Simulation summary

[r2SCAN] wurtzite GaN in P63mc, B on Ga's site next to Sn on Ga's site, charge +1, C1 symmetry, local vibrational mode: the 4th highest of 7, mainly a stretch of N-B, in a phonon gap: share of the mode's kinetic energy (on an N 1.70 Å from the defect's B) = 0.38, share of the mode's kinetic energy (on the defect's B) = 0.22, share of the mode's kinetic energy (on a nearby N) = 0.10, share of the mode's kinetic energy (on an N 1.63 Å from the defect's B) = 0.06, share of the mode's kinetic energy (on an N 1.67 Å from the defect's B) = 0.04, share of the mode's kinetic energy (on an N 1.65 Å from the defect's B) = 0.03
[r2SCAN] zincblende indium phosphide in F-43m, P interstitial, charge +3, Td symmetry, local vibrational mode: the highest of 2 found about its light atoms, 3-fold degenerate, in a phonon gap (remark: further local modes may be missing; may depend on the cell's size and k-points): share of the mode's kinetic energy (on the defect's P) = 0.40, share of the mode's kinetic energy (on a P 2.38 Å from the defect's P, the highest in share of 3 such) = 0.12, share of the mode's kinetic energy (on a P 2.37 Å from the defect's P) = 0.08, share of the mode's kinetic energy (on a P 2.38 Å from the defect's P, the 2nd highest in share of 3 such) = 0.07, share of the mode's kinetic energy (on a P 2.38 Å from the defect's P, the 3rd highest in share of 3 such) = 0.06
[r2SCAN] HfO2 in Pca21, C on O's site, charge +3, at a 4-fold site of O, C1 symmetry, local vibrational mode: the highest of 2: share of the mode's kinetic energy (on the defect's C) = 0.61, share of the mode's kinetic energy (on an O 1.40 Å from the defect's C, the higher in share of 2 such) = 0.26, share of the mode's kinetic energy (on an O 1.40 Å from the defect's C, the lower in share of 2 such) = 0.12
[r2SCAN] zinc-blende GaAs in F-43m, Mg on Ga's site next to Si on Ga's site, charge 0, Cs symmetry, local vibrational mode: the 5th highest of 6, mainly a stretch of As-Mg: share of the mode's kinetic energy (on the defect's Mg) = 0.74, share of the mode's kinetic energy (on an As 2.53 Å from the defect's Mg) = 0.15, share of the mode's kinetic energy (on an As 2.52 Å from the defect's Mg, the higher in share of 2 such) = 0.04, share of the mode's kinetic energy (on an As 2.52 Å from the defect's Mg, the lower in share of 2 such) = 0.04, angle of the motion from a ⟨111⟩ direction (for the defect's Mg) = 20 degrees
[r2SCAN] cubic aluminum arsenide, complex of a substitutional Be impurity at the Al site and an As vacancy, charge -1, Cs symmetry, local vibrational mode: the 3rd highest of 3, in a phonon gap: share of the mode's kinetic energy (on the defect's Be) = 0.79, angle of the motion from a ⟨111⟩ direction (for the defect's Be) = 0 degrees
[r2SCAN] 3C-silicon carbide in F-43m, complex of a substitutional B impurity at the Si site and a C-on-Si antisite, 3C polytype, charge +1, Cs symmetry, local vibrational mode: the 6th highest of 6, mostly of atoms other than the defect's C and B, in a phonon gap (remark: the structure may be metastable in r2SCAN): share of the mode's kinetic energy (on a C 1.64 Å from the defect's B, the higher in share of 2 such) = 0.31, share of the mode's kinetic energy (on a C 1.64 Å from the defect's B, the lower in share of 2 such) = 0.30, share of the mode's kinetic energy (on the defect's B) = 0.08, share of the mode's kinetic energy (on a C 1.63 Å from the defect's C) = 0.03
[r2SCAN] sphalerite (zinc sulphide), complex of a substitutional Al impurity at the Zn site and a substitutional Na impurity at the Zn site, charge 0, Cs symmetry, local vibrational mode: the 2nd highest of 5 found about its light atoms, mainly a stretch of S-Al (remark: the defect has a further local mode, which wasn't calculated): share of the mode's kinetic energy (on the defect's Al) = 0.57, share of the mode's kinetic energy (on an S 2.27 Å from the defect's Al) = 0.30, share of the mode's kinetic energy (on an S 2.29 Å from the defect's Al, the higher in share of 2 such) = 0.05, share of the mode's kinetic energy (on an S 2.29 Å from the defect's Al, the lower in share of 2 such) = 0.04, angle of the motion from a ⟨111⟩ direction (for the defect's Al) = 13 degrees
[r2SCAN] corundum (aluminum oxide), complex of a substitutional Si impurity at the Al site and an O interstitial, charge -1, C1 symmetry, local vibrational mode: the highest of 2: share of the mode's kinetic energy (on an O 1.70 Å from the defect's Si) = 0.46, share of the mode's kinetic energy (on the defect's O) = 0.22, share of the mode's kinetic energy (on the defect's Si) = 0.09, share of the mode's kinetic energy (on an O 2.16 Å from the defect's O) = 0.09, share of the mode's kinetic energy (on a nearby O) = 0.06, angle of the motion from the c axis (for the defect's O) = 36 degrees
[r2SCAN] hafnon (hafnium silicate), complex of a substitutional P impurity at the Si site and a Hf vacancy, charge -3, C2v symmetry, local vibrational mode: the 2nd highest of 2 (remark: may lie within the host's longitudinal optical band): share of the mode's kinetic energy (on an O 1.50 Å from the defect's P, the higher in share of 2 such) = 0.32, share of the mode's kinetic energy (on an O 1.50 Å from the defect's P, the lower in share of 2 such) = 0.31, share of the mode's kinetic energy (on the defect's P) = 0.20
[r2SCAN] rhombohedral perovskite LAO, complex of a substitutional F impurity at the O site and interstitial H, charge 0, C1 symmetry, local vibrational mode: the 3rd highest of 3 (remark: less sure, as it changed much in a smaller cell): share of the mode's kinetic energy (on the defect's H) = 0.95, angle of the motion from the c axis (for the defect's H) = 33 degrees
[r2SCAN] zinc-blende CdTe in F-43m, Cl on Te's site next to interstitial H, charge 0, Cs symmetry, local vibrational mode: the highest of 4, an asymmetric Cd-H-Cd stretch: share of the mode's kinetic energy (on the defect's H) = 1, angle of the motion from a ⟨110⟩ direction (for the defect's H) = 2 degrees
[r2SCAN] zinc-blende SiGe in F-43m, B on Ge's site next to a vacancy of Si, an ordered alloy, charge 0, C3v symmetry, local vibrational mode: the 3rd highest of 3, 2-fold degenerate, in a phonon gap (remark: may depend on the cell's size and k-points): share of the mode's kinetic energy (on a Si 2.03 Å from the defect's B, the highest in share of 3 such) = 0.16, share of the mode's kinetic energy (on a Si 2.03 Å from the defect's B, the 2nd highest in share of 3 such) = 0.16, share of the mode's kinetic energy (on a Si 2.03 Å from the defect's B, the 3rd highest in share of 3 such) = 0.15, share of the mode's kinetic energy (on the defect's B) = 0.11, share of the mode's kinetic energy (on a nearby Ge, the highest in share of 6 such) = 0.04, share of the mode's kinetic energy (on a nearby Ge, the 2nd highest in share of 6 such) = 0.04
[r2SCAN] α-germanium, complex of a N substitutional and a Si substitutional, at the measured lattice, charge -1, Cs symmetry, local vibrational mode: the 4th highest of 5: share of the mode's kinetic energy (on the defect's Si) = 0.54, share of the mode's kinetic energy (on the defect's N) = 0.15, share of the mode's kinetic energy (on a Ge 1.98 Å from the defect's N, the higher in share of 2 such) = 0.10, share of the mode's kinetic energy (on a Ge 1.98 Å from the defect's N, the lower in share of 2 such) = 0.09, share of the mode's kinetic energy (on a Ge 2.51 Å from the defect's Si, the higher in share of 2 such) = 0.04, share of the mode's kinetic energy (on a Ge 2.51 Å from the defect's Si, the lower in share of 2 such) = 0.03
[r2SCAN] bixbyite indium(III) oxide in Ia-3, complex of a substitutional N impurity at the O site and a substitutional W impurity at the In site, charge +2, C1 symmetry, local vibrational mode: the 5th highest of 6, in a phonon gap: share of the mode's kinetic energy (on an O 2.87 Å from the defect's N) = 0.19, share of the mode's kinetic energy (on a nearby O) = 0.15, share of the mode's kinetic energy (on the defect's N) = 0.12, share of the mode's kinetic energy (on a W 1.80 Å from the defect's N) = 0.06